Relaxed structures from a DFT study of interstitial H near the interface of ZrO2/SiO2 on Si(001)

They can include metastable forms and reference structures, such as a clean host or a free molecule. Learned potentials proposed many of the starting structures, and made any amorphous part.

A periodic cell (H5O130Si122Zr33, net moment 1 μB), relaxed in r2SCAN:
290
Lattice="10.8885 0 0 0 10.8885 0 1.0815 -0.3679 38.1182" pbc="T T T"
O 2.872 2.733 0.161
O 8.335 8.114 0.221
Si 4.051 3.86 0.301
Si 9.476 9.273 0.29
Si 1.611 1.733 0.434
Si 2.019 7.047 0.4
Si 4.119 9.384 0.429
Si 7.219 6.971 0.519
Si 7.532 1.8 0.582
Si 9.204 3.582 0.618
Si 2.848 0.053 1.626
Si 0.262 8.153 1.563
Si 8.503 0.027 1.736
Si 5.695 2.787 1.665
Si 3.051 5.466 1.741
Si 8.332 5.387 1.814
Si 5.651 8.2 1.759
Si 0.123 2.769 1.869
Si 4.293 1.383 2.988
Si 9.805 6.799 3.016
Si 1.552 9.537 3.016
Si 1.581 4.162 3.088
Si 4.363 6.81 3.147
Si 7.052 9.579 3.064
Si 9.806 1.302 3.212
Si 6.948 4.107 3.174
Si 5.65 0.035 4.4
Si 2.951 2.744 4.391
Si 2.934 8.197 4.404
Si 8.425 8.174 4.385
Si 0.28 -0.044 4.511
Si 8.371 2.713 4.458
Si 0.237 5.497 4.458
Si 5.669 5.474 4.551
Si 1.629 1.381 5.806
Si 7.003 1.371 5.799
Si 4.274 4.089 5.818
Si 9.755 4.1 5.792
Si 7.08 6.845 5.822
Si 1.59 6.854 5.801
Si 9.756 9.507 5.812
Si 4.307 9.552 5.781
Si 8.385 0.007 7.131
Si 0.238 2.739 7.149
Si 2.975 0.028 7.178
Si 5.661 2.74 7.156
Si 2.934 5.482 7.152
Si 8.417 5.46 7.181
Si 0.228 8.17 7.181
Si 5.685 8.201 7.155
Si 4.339 1.39 8.542
Si 9.74 1.373 8.494
Si 1.585 4.126 8.51
Si 7.023 4.094 8.517
Si 4.317 6.821 8.511
Si 1.593 9.54 8.518
Si 7.05 9.558 8.522
Si 9.768 6.819 8.556
Si 11.081 -0.006 9.848
Si 5.716 0.036 9.889
Si 8.373 2.721 9.872
Si 2.982 2.799 9.855
Si 5.672 5.459 9.881
Si 11.124 5.456 9.905
Si 2.974 8.192 9.877
Si 8.391 8.19 9.896
Si 1.592 1.394 11.091
Si 9.71 4.099 11.217
Si 1.611 6.833 11.242
Si 7.011 6.832 11.243
Si 4.375 9.548 11.222
Si 7.048 1.374 11.306
Si 4.342 4.12 11.294
Si 9.73 9.551 11.283
Si 2.992 0.102 12.428
Si 11.098 2.676 12.451
Si 2.995 5.532 12.633
Si 8.363 5.479 12.594
Si 11.135 8.191 12.597
Si 8.352 -0.024 12.71
Si 5.7 2.745 12.681
Si 5.7 8.194 12.657
Si 1.563 4.059 13.743
Si 1.692 9.621 13.771
Si 9.816 1.34 13.93
Si 9.753 6.839 13.949
Si 4.302 1.332 13.961
Si 7.034 4.143 14.05
Si 4.279 6.934 14.088
Si 7.021 9.503 14.172
Si 2.647 2.531 15.107
Si 10.965 5.212 15.086
Si 0.575 0.199 15.182
Si 8.765 2.99 15.178
Si 3.302 8.796 15.254
Si 5.119 10.42 15.267
Si 5.877 5.782 15.356
Si 8.259 7.875 15.473
O 1.584 1.404 15.632
O 9.873 4.107 15.684
O 7.089 6.785 15.798
H 0.862 5.845 16.169
O 8.222 2.198 16.503
O 3.072 3.312 16.468
O 11.21 10.273 16.586
H 5.399 -0.038 16.668
O 2.513 8.691 16.721
O 5.152 5.421 16.772
O 8.932 8.165 16.951
Si 1.302 9.4 17.564
O 6.447 3.478 17.872
Si 7.892 2.754 17.981
Si 2.575 3.413 18.006
O 10.036 5.981 17.989
O 1.067 4.056 18.081
Si 5.331 4.62 18.157
Si 9.795 7.569 18.201
O 11.242 8.286 18.25
O 9.212 3.567 18.472
Si 10.499 4.566 18.644
O 2.567 1.96 18.683
O 3.836 4.217 18.674
O 1.968 10.306 18.725
O 7.601 1.531 18.974
O 6.021 5.472 19.346
Si 1.975 0.782 19.602
O 9.004 7.814 19.619
O 11.312 1.191 19.936
O 10.709 4.785 20.224
O 6.53 10.324 20.206
Si 7.475 0.7 20.323
O 8.976 0.338 20.788
Si 6.393 5.127 20.885
O 2.796 0.625 20.973
Si 10.353 1.056 21.207
O 7.794 4.363 21.19
Si 9.19 8.037 21.225
Zr 5.929 8.71 21.232
H 7.172 2.598 21.522
O 5.256 4.126 21.505
O 6.884 1.656 21.578
O 6.37 6.598 21.565
O 10.376 8.986 21.6
O 3.309 5.826 21.723
Zr 9.787 4.532 21.899
O 10.063 2.475 21.998
O 9.305 6.605 22.049
O 7.837 8.573 22.02
O 4.131 8.329 22.085
O 1.548 7.718 22.232
O 2.841 3.186 22.264
Si 3.883 4.41 22.282
O 11.012 0.31 22.475
Si 3.009 7.214 22.492
O 5.007 -0.167 22.722
Zr 3.214 1.061 22.878
O 11.335 4.862 23.232
Zr 0.659 9.246 23.216
Zr 7.591 6.715 23.401
O 2.509 10.014 23.49
Zr 6.433 0.962 23.737
O 1.581 1.832 23.896
O 4.906 2.198 23.854
O 3.831 4.683 23.919
O 6.479 5.076 23.889
O 8.331 2.04 24.035
O 8.874 4.905 24.003
Zr 10.422 1.571 24.115
O 3.32 7.217 24.149
O 5.898 7.638 24.179
Zr 4.463 9.259 24.151
Zr 1.881 3.828 24.273
O 11.454 7.823 24.772
Zr 10.431 6.005 24.888
O 8.752 7.462 24.894
O 6.279 10.156 24.909
O 10.596 10.622 24.87
Zr 7.514 3.673 25.096
Zr 5.032 5.979 25.085
O 3.768 0.441 25.273
O 10.956 3.164 25.376
O 1.396 5.489 25.616
O 6.575 1.655 25.743
O 2.71 3.066 26.044
O 5.625 4.083 25.994
Zr 4.568 2.285 26.135
Zr 2.146 7.346 26.102
O 3.722 8.787 26.087
O 6.722 6.254 26.455
O 3.773 6.054 26.663
O 8.581 9.734 26.655
O 9.77 5.985 26.759
Zr 8.287 7.572 26.913
Zr 10.491 10.419 26.928
Zr 6.762 10.617 26.874
O 1.464 0.803 27.02
O 8.002 3.719 27.026
O 1.26 9.125 27.006
Zr 3.027 10.455 27.008
O 9.92 1.478 27.119
Zr 0.933 2.747 27.268
O 4.785 0.681 27.573
O 6.453 8.773 27.718
Zr 6.477 4.835 27.977
O 1.857 6.883 28.202
O 9.946 7.939 28.197
O 4.989 3.288 28.26
O 7.342 1.013 28.357
O 10.393 3.918 28.368
Zr 8.885 2.465 28.546
O 2.285 3.748 28.484
Zr 3.266 5.515 28.637
O 7.986 6.137 28.703
Zr 9.924 5.862 28.941
O 5.189 6.252 29.016
O 2.799 9.635 29.009
O 10.595 10.352 29.046
Zr 11.703 8.527 29.149
Zr 5.658 1.704 29.406
O 0.882 1.875 29.542
O 7.266 3.411 29.561
Zr 5.771 8.227 29.564
O 5.435 10.426 29.923
O 3.726 1.452 30.055
O 11.06 6.954 30.306
Zr 2.355 2.925 30.395
O 9.241 1.868 30.47
O 2.928 5.066 30.554
O 7.382 8.155 30.578
Zr 3.575 10.299 30.691
Zr 10.879 0.492 30.785
O 9.531 4.658 30.939
O 4.397 8.393 31.067
O 0.959 9.378 31.066
O 5.822 2.496 31.435
Zr 7.902 3.236 31.582
O 1.951 0.877 31.811
O 1.04 3.687 31.849
Si 7.699 8.394 32.146
Si 10.564 4.502 32.162
O 3.489 3.346 32.295
O 7.069 4.943 32.265
Zr 11.169 7.888 32.349
O 9.167 7.856 32.422
O 9.861 0.069 32.487
O 2.406 7.198 32.469
O 7.438 9.944 32.502
Si 4.83 2.578 32.725
Zr 2.51 5.164 32.67
O 7.791 1.695 32.827
O 11.212 5.818 32.826
O 3.194 9.826 32.89
O 6.503 7.582 32.981
Si 8.384 0.231 33.125
O 4.275 1.096 33.116
Si 2.755 0.472 33.188
O 4.735 5.92 33.19
Zr 4.075 7.947 33.184
O 9.762 3.587 33.275
Si 6.38 5.927 33.311
O 5.452 3.302 34.051
O 11.202 8.725 34.155
O 1.934 0.766 34.516
O 2.411 5.193 34.637
O 8.236 0.053 34.748
O 7.203 5.814 34.715
Si 9.986 3.428 34.929
O 3.402 7.603 35.038
O 11.51 2.868 35.273
O 3.488 2.54 35.532
O 8.79 2.497 35.455
O 9.649 4.901 35.497
O 9.258 7.46 35.45
Si 1.961 1.944 35.64
Si 5.115 2.794 35.579
Si 10.749 8.138 35.581
O 6.198 1.566 35.742
Si 8.496 6.047 35.682
Si 2.425 6.443 35.663
Si 7.809 1.234 35.764
O 11.812 6.979 35.958
O 5.444 3.811 36.814
O 10.805 9.231 36.812
O 1.875 1.258 37.108
O 2.864 5.874 37.121
O 7.874 5.988 37.182
O 8.171 0.771 37.261
H 5.848 9.585 37.334
H 10.776 3.639 37.41
O 4.119 7.878 38.072

A periodic cell (H5O130Si122Zr33, net moment 1 μB), relaxed in r2SCAN:
290
Lattice="10.8885 0 0 0 10.8885 0 1.0815 -0.3679 38.1182" pbc="T T T"
O 2.87 2.742 0.161
O 8.33 8.123 0.224
Si 4.048 3.868 0.301
Si 9.472 9.281 0.294
Si 1.607 1.744 0.433
Si 2.013 7.052 0.402
Si 4.113 9.39 0.431
Si 7.213 6.98 0.519
Si 7.526 1.809 0.585
Si 9.199 3.589 0.621
Si 2.841 0.06 1.626
Si 0.256 8.158 1.565
Si 8.496 0.034 1.739
Si 5.689 2.793 1.667
Si 3.045 5.471 1.742
Si 8.324 5.394 1.815
Si 5.645 8.206 1.762
Si 0.118 2.775 1.871
Si 4.286 1.388 2.989
Si 9.798 6.804 3.017
Si 1.546 9.543 3.016
Si 1.576 4.167 3.09
Si 4.357 6.815 3.149
Si 7.046 9.584 3.066
Si 9.8 1.308 3.214
Si 6.942 4.114 3.175
Si 5.642 0.04 4.402
Si 2.945 2.747 4.394
Si 2.927 8.201 4.404
Si 8.417 8.178 4.387
Si 0.273 -0.041 4.512
Si 8.364 2.719 4.458
Si 0.229 5.501 4.459
Si 5.662 5.478 4.552
Si 1.622 1.383 5.808
Si 6.995 1.375 5.799
Si 4.267 4.091 5.82
Si 9.748 4.104 5.794
Si 7.073 6.847 5.824
Si 1.583 6.858 5.801
Si 9.749 9.51 5.813
Si 4.299 9.555 5.782
Si 8.377 0.01 7.131
Si 0.229 2.74 7.15
Si 2.966 0.029 7.18
Si 5.653 2.741 7.159
Si 2.925 5.484 7.151
Si 8.408 5.462 7.183
Si 0.22 8.172 7.183
Si 5.676 8.203 7.156
Si 4.329 1.391 8.544
Si 9.731 1.374 8.495
Si 1.576 4.127 8.509
Si 7.016 4.094 8.52
Si 4.308 6.821 8.511
Si 1.584 9.54 8.522
Si 7.041 9.561 8.52
Si 9.759 6.82 8.558
Si 5.707 0.034 9.889
Si 11.071 -0.006 9.851
Si 8.365 2.719 9.876
Si 2.969 2.798 9.855
Si 5.662 5.459 9.881
Si 11.115 5.454 9.905
Si 2.964 8.189 9.88
Si 8.382 8.193 9.894
Si 1.578 1.395 11.095
Si 9.705 4.096 11.221
Si 1.6 6.828 11.245
Si 7.002 6.834 11.238
Si 4.368 9.545 11.222
Si 7.039 1.37 11.307
Si 4.33 4.117 11.293
Si 9.719 9.551 11.286
Si 2.982 0.099 12.423
Si 11.086 2.672 12.464
Si 2.982 5.522 12.636
Si 8.355 5.484 12.586
Si 11.121 8.187 12.597
Si 8.341 -0.027 12.717
Si 5.687 2.74 12.677
Si 5.693 8.189 12.658
Si 1.556 4.05 13.759
Si 1.681 9.619 13.762
Si 9.797 1.339 13.945
Si 4.292 1.323 13.958
Si 7.023 4.147 14.03
Si 9.742 6.835 13.954
Si 4.268 6.925 14.083
Si 7.012 9.494 14.179
Si 2.64 2.511 15.117
Si 10.956 5.21 15.092
Si 0.561 0.188 15.18
Si 8.741 3.005 15.177
Si 3.29 8.785 15.241
Si 5.106 10.411 15.265
Si 5.863 5.767 15.351
Si 8.244 7.86 15.485
O 1.573 1.386 15.642
O 9.859 4.108 15.688
O 7.069 6.773 15.803
H 0.855 5.849 16.169
O 8.15 2.255 16.504
O 3.089 3.269 16.484
O 11.189 10.241 16.571
H 5.378 -0.046 16.667
O 2.498 8.664 16.703
O 5.141 5.376 16.761
O 8.912 8.134 16.968
Si 1.284 9.365 17.545
Si 7.886 2.761 18.009
Si 2.574 3.389 18.015
O 6.468 3.537 18.022
O 10.02 5.934 17.964
O 1.07 4.036 18.058
Si 5.311 4.659 18.191
Si 9.79 7.521 18.2
O 11.236 8.242 18.229
O 9.24 3.51 18.508
Si 10.511 4.54 18.643
O 2.537 1.943 18.708
O 3.826 4.202 18.693
O 1.951 10.281 18.696
O 7.578 1.482 18.931
O 5.928 5.608 19.348
Si 1.936 0.741 19.591
O 9.03 7.728 19.638
O 11.267 1.118 19.933
O 10.752 4.789 20.212
O 6.524 10.266 20.152
Si 7.417 0.7 20.302
O 8.893 0.377 20.854
Si 6.405 5.287 20.863
O 2.773 0.574 20.955
O 7.856 4.624 21.13
Si 10.316 1.04 21.218
Si 9.288 8.007 21.225
H 6.339 2.518 21.372
O 6.727 1.631 21.516
O 5.364 4.149 21.501
O 10.489 8.984 21.472
O 6.35 6.725 21.594
Zr 6.019 8.977 21.558
O 3.382 5.802 21.754
Zr 9.798 4.524 21.873
O 10.095 2.478 21.983
O 9.455 6.63 22.138
O 4.147 8.324 22.135
O 7.975 8.554 22.06
O 2.936 3.151 22.221
Si 3.961 4.383 22.288
O 1.57 7.645 22.276
O 10.957 0.274 22.485
Si 3.054 7.193 22.512
O 5.027 10.583 22.702
Zr 3.211 1.013 22.841
O 11.363 4.837 23.215
Zr 11.539 9.2 23.195
Zr 7.632 6.681 23.366
O 2.475 9.981 23.459
Zr 6.554 0.83 23.701
O 1.604 1.82 23.826
O 4.93 2.061 23.785
O 3.887 4.622 23.935
O 6.498 5.062 23.919
O 8.373 1.979 24.004
O 8.891 4.866 23.988
Zr 10.438 1.538 24.119
O 5.917 7.679 24.11
Zr 1.893 3.818 24.243
O 3.344 7.193 24.19
Zr 4.363 9.243 24.257
O 11.463 7.814 24.79
Zr 10.445 5.999 24.853
O 8.746 7.449 24.881
O 10.63 10.597 24.884
O 6.199 10.139 24.978
Zr 7.525 3.625 25.099
Zr 5.067 5.988 25.091
O 3.712 0.346 25.221
O 10.987 3.13 25.357
O 1.401 5.459 25.6
O 6.621 1.638 25.69
Zr 4.56 2.234 25.903
O 2.721 3.029 26.018
O 5.629 4.035 26.03
Zr 2.141 7.303 26.151
O 3.713 8.764 26.172
O 6.708 6.291 26.456
O 8.576 9.76 26.635
O 3.788 6.026 26.654
O 9.793 5.998 26.734
Zr 6.774 -0.243 26.902
Zr 8.304 7.589 26.893
Zr 10.499 10.4 26.94
O 1.457 0.796 27.023
O 8.015 3.738 27.014
O 1.281 9.126 27.029
O 9.915 1.468 27.122
Zr 3.021 10.475 27.054
Zr 0.939 2.749 27.261
O 4.742 0.841 27.508
O 6.473 8.804 27.718
Zr 6.509 4.889 28.002
O 1.889 6.855 28.218
O 9.981 7.969 28.151
O 10.396 3.927 28.349
O 7.295 1.093 28.353
Zr 8.901 2.477 28.548
O 4.921 3.595 28.518
O 2.259 3.753 28.472
Zr 3.361 5.462 28.644
O 8.027 6.178 28.689
Zr 9.963 5.878 28.91
O 5.225 6.346 29.018
O 2.807 9.666 29.032
O 10.609 10.351 29.054
Zr 0.846 8.528 29.154
Zr 5.618 1.843 29.376
O 0.872 1.885 29.541
O 7.302 3.456 29.555
Zr 5.787 8.292 29.569
O 5.425 10.481 29.861
O 3.722 1.494 30.049
O 11.051 6.974 30.299
Zr 2.339 2.952 30.387
O 9.239 1.867 30.468
O 2.895 5.095 30.547
O 7.406 8.197 30.575
Zr 3.604 10.344 30.705
Zr 10.886 0.495 30.787
O 9.552 4.662 30.932
O 4.431 8.457 31.095
O 0.964 9.387 31.072
O 5.841 2.511 31.429
Zr 7.921 3.251 31.582
O 1.955 0.893 31.807
O 1.049 3.692 31.871
Si 7.707 8.416 32.147
Si 10.575 4.518 32.163
O 3.509 3.379 32.271
O 7.076 4.956 32.262
O 9.172 7.876 32.432
Zr 11.172 7.907 32.353
O 9.867 0.08 32.492
O 2.419 7.221 32.465
O 7.438 9.964 32.511
Si 4.838 2.602 32.713
Zr 2.522 5.186 32.667
O 7.803 1.716 32.835
O 11.223 5.838 32.819
O 3.195 9.85 32.907
O 6.511 7.598 32.974
Si 8.39 0.249 33.129
O 4.273 1.119 33.095
Si 2.752 0.495 33.188
O 4.74 5.941 33.186
Zr 4.08 7.972 33.191
O 9.762 3.611 33.278
Si 6.387 5.945 33.304
O 5.453 3.318 34.046
O 11.208 8.74 34.16
O 1.931 0.794 34.513
O 2.414 5.21 34.635
O 7.205 5.832 34.711
O 8.245 0.07 34.752
Si 9.987 3.449 34.932
O 3.405 7.617 35.045
O 11.511 2.892 35.277
O 8.792 2.516 35.459
O 3.49 2.557 35.53
O 9.649 4.92 35.501
O 9.259 7.478 35.453
Si 1.961 1.968 35.641
Si 5.117 2.81 35.575
Si 10.752 8.152 35.584
O 6.199 1.581 35.737
Si 8.495 6.065 35.681
Si 2.426 6.456 35.664
Si 7.812 1.252 35.765
O 11.813 6.992 35.962
O 5.444 3.822 36.815
O 10.806 9.242 36.818
O 1.874 1.275 37.106
O 2.862 5.881 37.122
O 7.868 6.003 37.18
O 8.167 0.786 37.262
H 5.843 9.59 37.336
H 10.77 3.645 37.413
O 4.113 7.884 38.077

A periodic cell (H5O130Si122Zr33, charge +1), relaxed in r2SCAN:
290
Lattice="10.8885 0 0 0 10.8885 0 1.0815 -0.3679 38.1182" pbc="T T T"
O 2.865 2.744 0.141
O 8.329 8.123 0.208
Si 4.044 3.869 0.305
Si 9.468 9.283 0.301
Si 1.607 1.744 0.433
Si 2.011 7.057 0.415
Si 4.109 9.391 0.431
Si 7.215 6.981 0.524
Si 7.525 1.811 0.588
Si 9.196 3.591 0.62
Si 2.84 0.063 1.628
Si 0.253 8.164 1.573
Si 8.492 0.036 1.743
Si 5.687 2.795 1.668
Si 3.045 5.473 1.749
Si 8.327 5.397 1.818
Si 5.643 8.209 1.761
Si 0.117 2.779 1.868
Si 4.283 1.393 2.992
Si 9.796 6.809 3.024
Si 1.544 9.55 3.022
Si 1.572 4.171 3.094
Si 7.042 9.588 3.07
Si 9.799 1.314 3.215
Si 6.94 4.118 3.176
Si 4.358 6.82 3.153
Si 5.64 0.047 4.406
Si 2.943 2.754 4.398
Si 2.927 8.208 4.409
Si 8.415 8.185 4.392
Si 0.272 -0.032 4.516
Si 8.363 2.726 4.461
Si 0.229 5.508 4.464
Si 5.663 5.483 4.556
Si 1.621 1.392 5.813
Si 6.994 1.385 5.803
Si 4.267 4.099 5.824
Si 9.746 4.112 5.798
Si 1.582 6.867 5.806
Si 7.072 6.856 5.829
Si 9.748 9.519 5.818
Si 4.297 9.564 5.787
Si 8.376 0.022 7.135
Si 2.965 0.039 7.187
Si 0.228 2.751 7.154
Si 5.652 2.75 7.164
Si 2.927 5.494 7.155
Si 8.409 5.473 7.189
Si 0.22 8.183 7.188
Si 5.675 8.213 7.16
Si 9.731 1.386 8.5
Si 1.578 4.139 8.512
Si 7.014 4.106 8.525
Si 4.306 6.834 8.517
Si 1.583 9.552 8.529
Si 7.04 9.574 8.524
Si 4.328 1.401 8.552
Si 9.759 6.833 8.565
Si 5.706 0.044 9.898
Si 11.071 0.01 9.858
Si 8.366 2.732 9.88
Si 2.967 2.81 9.862
Si 5.661 5.473 9.885
Si 11.121 5.469 9.909
Si 2.964 8.203 9.888
Si 8.382 8.213 9.898
Si 1.577 1.409 11.108
Si 9.711 4.111 11.22
Si 6.999 6.856 11.238
Si 4.364 9.558 11.235
Si 7.041 1.382 11.311
Si 4.327 4.134 11.297
Si 1.601 6.844 11.255
Si 9.719 9.57 11.295
Si 2.981 0.114 12.439
Si 11.085 2.689 12.477
Si 2.984 5.539 12.648
Si 8.366 5.511 12.571
Si 11.123 8.207 12.606
Si 8.343 -0.008 12.729
Si 5.687 2.754 12.674
Si 5.689 8.201 12.671
Si 1.554 4.071 13.77
Si 1.679 9.634 13.785
Si 4.295 1.344 13.968
Si 9.796 1.359 13.966
Si 7.036 4.173 13.998
Si 9.739 6.857 13.957
Si 4.27 6.935 14.108
Si 7.008 9.512 14.186
Si 2.642 2.533 15.124
Si 10.952 5.235 15.098
Si 0.564 0.211 15.201
Si 8.737 3.047 15.17
Si 5.889 5.768 15.34
Si 3.29 8.802 15.264
Si 5.105 10.43 15.277
Si 8.238 7.88 15.488
O 1.579 1.409 15.66
O 9.853 4.14 15.711
O 7.071 6.788 15.831
H 0.835 5.877 16.188
O 8.095 2.33 16.496
O 3.085 3.288 16.5
O 11.203 10.283 16.612
H 5.381 -0.029 16.681
O 5.21 5.288 16.749
O 2.503 8.689 16.74
O 8.908 8.168 16.979
Si 1.293 9.4 17.575
Si 7.891 2.759 18.024
Si 2.566 3.415 18.021
O 10.006 5.983 18.027
O 1.061 4.062 18.075
O 6.438 3.458 18.187
Si 5.313 4.63 18.201
Si 9.78 7.577 18.216
O 11.227 8.293 18.276
O 9.231 3.54 18.518
Si 10.502 4.568 18.648
O 2.543 1.977 18.739
O 3.811 4.237 18.706
O 1.97 10.298 18.746
O 7.703 1.417 18.898
O 5.929 5.624 19.336
Si 1.965 0.769 19.622
O 8.998 7.826 19.656
O 11.289 1.144 19.966
O 6.597 10.187 20.054
O 10.747 4.79 20.23
Si 7.473 0.636 20.252
Si 6.399 5.237 20.837
O 8.918 0.338 20.908
O 2.819 0.613 20.989
O 7.84 4.572 21.121
Si 10.333 1.051 21.239
Si 9.217 8.059 21.248
H 6.304 2.395 21.292
Zr 5.981 8.823 21.349
O 6.754 1.549 21.467
O 5.321 4.141 21.47
O 6.353 6.689 21.565
O 10.398 9.021 21.605
O 3.332 5.807 21.706
Zr 9.78 4.534 21.865
O 10.07 2.481 22.018
O 4.138 8.3 21.993
O 9.347 6.65 22.104
O 7.865 8.623 22.068
O 2.861 3.193 22.23
O 1.561 7.71 22.22
Si 3.923 4.398 22.251
O 11.035 0.32 22.499
Si 3.028 7.206 22.451
O 5.451 10.321 22.649
Zr 3.156 1.095 22.896
O 11.338 4.877 23.22
Zr 0.694 9.245 23.205
Zr 7.609 6.682 23.389
O 2.591 9.997 23.439
O 4.939 2.005 23.61
Zr 6.533 0.883 23.729
O 1.597 1.859 23.868
O 3.877 4.652 23.895
O 6.481 5.069 23.877
O 8.344 1.98 24.029
O 8.876 4.881 23.997
Zr 10.427 1.572 24.136
O 3.341 7.221 24.121
O 5.899 7.66 24.118
Zr 4.444 9.226 24.213
Zr 1.891 3.869 24.253
O 11.465 7.834 24.757
Zr 10.426 6.016 24.86
O 8.741 7.452 24.882
O 10.642 10.623 24.878
O 6.237 10.152 25.006
Zr 7.506 3.653 25.084
Zr 5.037 5.981 25.074
O 3.767 0.431 25.252
O 10.984 3.16 25.363
O 1.4 5.492 25.594
O 6.541 1.681 25.69
O 2.734 3.066 26.007
O 5.614 4.075 25.965
Zr 2.135 7.337 26.113
O 3.726 8.764 26.112
Zr 4.579 2.284 26.198
O 6.714 6.255 26.431
O 3.768 6.046 26.643
O 8.591 9.73 26.647
O 9.795 6.003 26.742
Zr 8.299 7.566 26.911
Zr 10.49 10.424 26.939
Zr 6.762 10.588 26.93
O 1.485 0.813 27.022
O 8.009 3.721 26.996
O 1.263 9.128 27.005
Zr 3.022 10.452 27.025
O 9.932 1.489 27.103
Zr 0.954 2.756 27.267
O 4.792 0.655 27.575
O 6.476 8.751 27.74
Zr 6.49 4.831 27.964
O 5.026 3.237 28.216
O 1.85 6.883 28.192
O 9.944 7.945 28.202
O 7.359 1.035 28.347
O 10.412 3.934 28.347
O 2.33 3.737 28.464
Zr 8.908 2.478 28.551
Zr 3.263 5.524 28.644
O 7.993 6.135 28.673
Zr 9.939 5.87 28.945
O 5.196 6.23 29.004
O 2.802 9.644 29.012
O 10.602 10.363 29.043
Zr 11.702 8.537 29.161
Zr 5.682 1.694 29.435
O 0.887 1.891 29.528
O 7.283 3.43 29.548
Zr 5.781 8.201 29.588
O 5.462 10.429 29.922
O 3.741 1.457 30.042
O 11.073 6.956 30.299
Zr 2.36 2.929 30.398
O 9.253 1.879 30.461
O 2.917 5.07 30.542
O 7.392 8.13 30.591
Zr 3.594 10.305 30.696
Zr 10.891 0.502 30.794
O 9.547 4.671 30.92
O 4.4 8.394 31.057
O 0.952 9.386 31.068
O 5.829 2.519 31.426
Zr 7.914 3.258 31.592
O 1.963 0.886 31.794
O 1.045 3.687 31.847
Si 10.572 4.51 32.154
Si 7.709 8.391 32.16
O 3.498 3.357 32.282
O 7.07 4.961 32.256
O 9.178 7.854 32.425
Zr 11.179 7.897 32.374
O 9.867 0.087 32.482
O 2.416 7.205 32.472
O 7.453 9.948 32.486
Si 4.837 2.592 32.725
Zr 2.518 5.171 32.688
O 7.79 1.699 32.802
O 11.223 5.824 32.818
O 3.2 9.835 32.875
O 6.504 7.592 32.991
Si 8.386 0.24 33.123
O 4.284 1.101 33.087
Si 2.762 0.483 33.182
O 4.736 5.929 33.188
Zr 4.077 7.954 33.211
O 9.751 3.6 33.256
Si 6.383 5.933 33.319
O 5.456 3.314 34.047
O 11.2 8.741 34.161
O 1.937 0.776 34.501
O 2.414 5.205 34.641
O 8.23 0.064 34.739
O 7.206 5.814 34.714
Si 9.983 3.436 34.922
O 3.399 7.607 35.042
O 11.509 2.875 35.246
O 8.782 2.506 35.428
O 9.254 7.47 35.44
O 3.486 2.55 35.507
O 9.652 4.912 35.479
Si 1.96 1.953 35.635
Si 5.114 2.804 35.582
Si 10.742 8.152 35.593
O 6.194 1.573 35.729
Si 8.498 6.054 35.687
Si 2.418 6.449 35.68
Si 7.805 1.244 35.765
O 11.805 6.985 35.945
O 5.441 3.822 36.811
O 10.804 9.242 36.817
O 1.874 1.269 37.097
O 2.854 5.881 37.131
O 7.877 5.991 37.181
O 8.174 0.787 37.256
H 5.835 9.59 37.333
H 10.757 3.639 37.403
O 4.109 7.885 38.069
